Fe2MnMo3Nb3W3 (space group Imm2)
functional: DFT-HSE06
remark: doubtful
ΔH_mix relative to NbWMoMn (F-43m) and NbWMoFe (F-43m): -45.15 meV atom⁻¹